Calculated properties

r2SCAN gives an In atom (bonded to 6 O; 3.42 Å from the defect) at interstitial H (charge -1; as a hydroxyl; nearest metals In at 2.6 Å, Ga at 2.6 Å, Ga at 3.1 Å, In at 3.3 Å and Ga at 3.4 Å) in low-density a-InGaZnO4 model with ρ = 5.53 g·cm⁻³ (remark: not checked against measurements; a learned potential made the glass; metals trap two of the electrons, and in HSE06 such forms are almost never as stable as charge +1; without the cell's charged background, about 0.2 eV higher per unit of positive charge; with the core hole its sign may differ) an In 1s BE shift (initial state only) vs. mean In BE of the defect-free film of -0.06 eV and an In 1s BE shift (initial state only, same atom, defective minus pristine) of -0.09 eV.